DFT results

Sn$_{2}$Ge$_{2}$S$_{3}$Te, two-dimensional (2D) nanosheet by DFT (LDA) (remark: doubtful: it includes the strain energy of another functional's geometry) → formation enthalpy -0.25 eV/atom
AlB$_{2}$N$_{3}$ in Amm2, No. 38, under an applied pressure of 2 GPa by rev-vdW-DF2 → computed minimum direct band gap 3.159 eV